DFT results

NiPd5In2Sn4 (space group Immm, #71) was studied in PET-OMat-S (machine-learned potential), where its compression modulus equals 101 GPa.

PbGe12Si3 (space group P3m1, #156) was studied in PET-OMAD-S (machine-learned potential), where its compression modulus equals 63 GPa.

Mg5ZnTeS2Se3 (space group P1, #1) was studied in PET-OMat-S+D3(BJ) (machine-learned potential), where its compression modulus equals 51 GPa.

Within PBEsol, Sr6InGa2Si3 (space group C2) is found to have a compression modulus of 39 GPa.

ZrRuNiIn (space group F-43m, #216) was studied in MACE-MPA-0 (machine-learned potential), where its compression modulus equals 147 GPa.

Within PBEsol, RuAl7 (space group P2/m, #10) is found to have a compression modulus of 109 GPa.

Nb2AlSiGe (space group Imm2, #44) was studied in PBEsol, where its compression modulus equals 160 GPa.

Ca6Se3TeS2 (space group C2/m, #12) was studied in MACE-MPA-0 (machine-learned potential), where its compression modulus equals 48 GPa.

TiAl (space group P63/mmc) was studied in PBEsol, where its compression modulus equals 112 GPa. As measured, TiAl (γ, P4/mmm) has a bulk modulus of 110 GPa (298 K).

Within PBEsol, Na2TeF6 (space group P-31m) is found to have a compression modulus of 39 GPa.

Within LDA, ordered Cd0.75Zn0.25Se (space group Cm, #8) is found to have a compression modulus of 59 GPa.

Within PET-OMAD-S (machine-learned potential), Ti6InSn (space group Pm-3) is found to have a compression modulus of 109 GPa.

SrPdZnGa (space group R3m, #160) was studied in PBEsol, where its compression modulus equals 59 GPa.

Mg2CdZnO4 (space group P-4m2) was studied in MACE-MPA-0 (machine-learned potential), where its compression modulus equals 105 GPa.

Ti2PtN (space group R-3m, #166) was studied in PBEsol, where its compression modulus equals 234 GPa.

Within PET-OMat-S (machine-learned potential), La2AgCu (space group Amm2, #38) is found to have a compression modulus of 46 GPa.

Within SevenNet-0 (machine-learned potential), BaNi2Ga2 (space group I4/mmm, #139) is found to have a compression modulus of 58 GPa.

Within PBEsol, ordered Mg1.5Cd0.5BeTe3 (space group Cm, #8) is found to have a compression modulus of 43 GPa.

Within MACE-MPA-0 (machine-learned potential), Ti5Cu (space group P4/mmm, #123) is found to have a compression modulus of 127 GPa.

Within PBEsol, Sr2AuAs (space group R3m) is found to have a compression modulus of 32 GPa.

BaZn3Ga (space group I4mm, #107) was studied in PET-OMAD-S (machine-learned potential), where its compression modulus equals 49 GPa.

Cu2C (space group Fm-3m, #225) was studied in HSE06, where its compression modulus equals 180 GPa.

Within HSE06, YGaAl2 (space group P4/mmm) is found to have a compression modulus of 76 GPa.

Within PBEsol, ordered Mg1.5Cd1.5Zn2Sn (space group I4/mmm, #139) is found to have a compression modulus of 58 GPa.

Within PBEsol, HfMgB4 (space group P6/mmm, #191) (m/n superlattice, m = 1, n = 1) is found to have a compression modulus of 188 GPa.

Within HSE06, CdAlInO4 (space group Imma, #74) is found to have a compression modulus of 164 GPa.

YScRuAg (space group P4mm) was studied in PBEsol, where its compression modulus equals 101 GPa.

CaAuAs (space group P-6m2, #187) was studied in PET-MAD-S 1.6 (machine-learned potential), where its compression modulus equals 58 GPa.

Within PBEsol, orthorhombic InS (space group Pnnm, #58) is found to have a compression modulus of 33 GPa.

Within HSE06, V2C (space group P-31m, #162) is found to have a compression modulus of 284 GPa.

Cu2CaSiS3Se (space group Cm, #8) was studied in PET-MAD-S 1.6+D3(BJ) (machine-learned potential), where its compression modulus equals 65 GPa.

ordered Sb2Se2Te0.5S0.5 (space group P2/m, #10) was studied in rVV10, where its compression modulus equals 38 GPa.